DFT results

[HSE06 on r²SCAN geometries] low-density amorphous InGaZnO4 (4.75 g/cm³), O atom (neighbours Ga at 1.92 Å (which has 4 O), In at 2.04 Å (5 O), In at 2.08 Å (4 O); 2.49 Å from the defect) at an O vacancy holding one H (charge -1; as H on metal; the missing O was bonded to 1 In, 1 Ga and 2 Zn; nearest metals Zn at 1.7 Å, Ga at 2.0 Å, Zn at 2.3 Å, In at 2.5 Å and Zn at 3.2 Å) (remark: such values missed their lab check; a learned potential made the glass; it may ionize in a larger cell; metals trap two of the electrons, and in HSE06 such forms are almost never as stable as charge +1): ¹⁷O quadrupole coupling constant (C_Q) = 5.62 MHz, ηQ = 0.22